Simulation summary

crystal; system; method; remark; quadrupole interaction constant C_Q of the ⁷¹Ga nucleus [MHz]; asymmetry parameter of the nuclear quadrupole interaction
a-InGaZnO₄ (cooling rate 3 K/ps); "Ga atom (bonded to 4 O; 2.71 Å from the defect) at interstitial H (charge -1; as H on metal; nearest metals In at 1.9 Å, In at 2.0 Å, Ga at 2.7 Å, Ga at 2.8 Å and Zn at 3.0 Å)"; r2SCAN meta-GGA; "such values missed their lab check; a learned potential made the glass; usually not the lowest form at this charge"; -8.2; 0.82